{"compound": "Tm2Co7B3", "space_group": "P6/mmm", "method": "DFT (r2SCAN)", "mean net atomic charge of Tm from Bader analysis [e]": 1.58, "mean net atomic charge of Co from Bader analysis [e]": -0.24, "mean net atomic charge of B from Bader analysis [e]": -0.48}
{"compound": "Ti2Ir3In2", "space_group": "R-3m", "method": "DFT (r2SCAN)", "lightness (L*)": 74, "CIELAB a*": 2, "b*": -4, "colour coordinate C* (CIELAB)": 4}
{"compound": "Pt5SiAs", "space_group": "P4/mmm", "method": "DFT (r2SCAN)", "electronic density of states N(EF) with SO coupling [per eV per atom]": 0.55}
{"compound": "NaBaMnCl6", "space_group": "C2", "method": "r²SCAN+U+rVV10", "effective mass of holes at an angle of 10° to [10−1] [mₑ]": 4.5, "hole effective mass along b [mₑ]": 13, "effective mass of holes at an angle of 6° to [101] [mₑ]": 24}
{"compound": "stibnite Sb2S3", "method": "r²SCAN+rVV10 shifted to the HSE06 gap", "theoretical offset of the absorption onset above the band gap [eV]": 0.15, "direct-transition absorption onset at α = 10 × 10⁴ cm⁻¹ [eV]": 2.42, "589 nm absorption coefficient due to k-conserving transitions [per μm]": 5.8, "ideal PCE at 0.5 μm absorber thickness (direct transitions only) [%]": 21.1}
{"compound": "Na2BaMnI6", "space_group": "R3", "method": "r²SCAN+U+rVV10", "splitting between the top valence band and the next same-spin band [eV]": 0.00}
{"compound": "Ba2MnTeO6", "space_group": "Fm-3m", "method": "r²SCAN+U shifted to the HSE06 gap", "589 nm absorption coefficient due to k-conserving transitions [per μm]": 0.00, "ideal PCE at 0.5 μm absorber thickness (direct transitions only) [%]": 3.2}
{"compound": "Ta4RuC2", "space_group": "Cmcm", "method": "DFT (r2SCAN)", "reflectance at 450 nm [%]": 50, "reflectance at 550 nm [%]": 54, "reflectance at 633 nm [%]": 51, "reflectance at 650 nm [%]": 51}
{"compound": "Co2Ni2Pt", "space_group": "C2/m", "method": "DFT (r2SCAN)", "bare plasma frequency ωpl [eV]": 6.03, "RMS Fermi velocity [×10⁵ m/s]": 4.11, "λ × ρ0 [×10⁻¹⁶ Ω m²]": 7.50, "lowest plasma frequency ωp [eV]": 5.88, "largest principal plasma frequency [eV]": 6.18, "best-axis ρλ [×10⁻¹⁶ Ω m²]": 7.10}
{"compound": "La4NiIn", "space_group": "P21/m", "method": "DFT (r2SCAN)", "Js [T]": 0.049, "electron spin polarisation at εF [%]": 6}
{"compound": "CaIrGaSn", "space_group": "Amm2", "method": "DFT (r2SCAN)", "lightness (L*)": 74, "CIELAB a*": 5, "b*": 6, "colour coordinate C* (CIELAB)": 8}
{"compound": "LiNbCoAl", "space_group": "F-43m", "method": "DFT (r2SCAN)", "C11 [GPa]": 268, "C12 [GPa]": 98.6, "C44 [GPa]": 115}